Ta3Nb3Ge2 in R32 (+1.5% uniaxial strain along [0001]) was studied in DFT-PBEsol, where its mean atomic volume equals 16.8 Å³ per atom. Within DFT-PBEsol, Mo4GaAlC2 in P-6m2 is found to have a density of states within about 0.2 eV of the Fermi energy of 0.551 states/eV per atom. GeTe in F-43m was studied in MACE-MPA-0 (machine-learned potential) (remark: doubtful: it includes the strain energy of another functional's geometry), where its E − E_rocksalt equals 232.4 meV per atom. cotunnite-type PbBr2 in Pnma was studied in DFT-PBEsol, where its frequency of the lowest Γ-point optical mode (negative values denote imaginary frequencies) equals 15.95 cm^-1, its average ε∞ equals 6.283 and its direction-averaged n(0) equals 2.507. Experiment gives it a refractive index of 2.53 (white light). L12 Ni3Al was studied in EAM (force field), where its frequency of the lowest Γ-point optical mode (negative values denote imaginary frequencies) equals 176.8 cm^-1. Within MACE-MPA-0 (machine-learned potential), PdNi in Pm-3m is found to have a ΔE relative to C2/m of 41.70 meV per atom. TlBiS2 in R-3m (on the lattice of TlInS2) was studied in DFT-PBEsol, where its average nearest-neighbor distance ⟨dNN⟩ equals 2.822 angstrom and its average Bi-site bond length (6 nearest neighbors) equals 2.763 angstrom. Sr2ZrTiO6 in P4/mmm was studied in PET-OMat-S (machine-learned potential), where its mean atomic volume equals 13.4 Å³ per atom. Sr2ZrSnO6 in Fm-3m was studied in MACE-MPA-0 (machine-learned potential), where its Hill shear modulus equals 85.67 GPa, its Young's modulus (Voigt–Reuss–Hill average) equals 215.4 GPa, its elastic constant C11 equals 292.1 GPa, its elastic constant C12 equals 76.02 GPa, its elastic constant C44 equals 73.32 GPa and its Poisson's ratio from the Hill-averaged bulk and shear moduli equals 0.257. Ge6SSe2Te3 in C2/m was studied in DFT (LDA), where its E_f equals -0.14 eV per atom. WMoS3Te in P3m1 (-3% biaxial strain in the (0001) plane) was studied in PBE+D3(BJ), where its lattice strain Δd/d0 of the (0001) planes equals 1.095 %. Within DFT-PBEsol, Zn4Te3S in P-43m (-2.4% biaxial strain in the (001) plane, other dimensions held) is found to have a calculated direct band gap of 1.117 eV.